DFT results

Within r2SCAN+rVV10, MoCl5 adsorbed on a full inhibitor layer of benzaldehyde (bound by benzaldehyde → C7H5O* + ½ H2; 2.0 per nm²) on bare W(110) (1.48 nm² cell) (remark: not checked against measurements) is found to have a molecular adsorption energy (negative if bound) of -2.39 eV.